| crystal | space group | case | method | result |
|---|---|---|---|---|
| zinc-blende GaSb | F-43m | -0.8% biaxial strain in the (001) plane | r2SCAN meta-GGA | atomic volume 28.6 Å³/atom |
| V6Rh7Al16 | I4/mmm | - | DFT (PBE) | unit-cell parameter a 8.467 Å; lattice constant c 12.11 Å |
| AlGaTeSSe | Pc | - | r2SCAN meta-GGA | orientationally averaged effective hole mass (harmonic average) 0.578 m₀ |
| Hf3CoNi2Si3 | P3m1 | +3% [0001] uniaxial strain | DFT (PBEsol) | near-Fermi-level density of states (DOS, window half-width ≈ 0.2 eV) 0.653 states/eV per atom; strain energy per atom 5.970 meV/atom; uniaxial normal stress (compression negative) 3.772 GPa |
| Hf3Ga2 | P4/mbm | using the Hf3Si2 cell parameters | DFT (PBEsol) | near-Fermi-level density of states (DOS, window half-width ≈ 0.2 eV) 0.988 states/eV per atom; G_Hill 93.84 GPa; isotropic Young's modulus in the Voigt–Reuss–Hill (VRH) scheme 237.2 GPa; elastic constant C11 296.4 GPa; elastic constant C12 100.3 GPa; elastic constant C13 126.5 GPa |
| Sc4ZrN5 | I4/m | - | MS0 | near-Fermi-level density of states (DOS, window half-width ≈ 0.2 eV) 0.141 states/eV per atom |
| Hf3VCo4 | P4/mmm | +2% (001) biaxial strain | SevenNet-l3i5 (machine-learned potential) | atomic volume 15.0 Å³/atom |
| Cr3RuAl4 | P4/mmm | - | WC | near-Fermi-level density of states (DOS, window half-width ≈ 0.2 eV) 0.533 states/eV per atom; spin polarization near the Fermi level -35.18 %; largest single-site spin moment (m_max) 2.672 Bohr magnetons |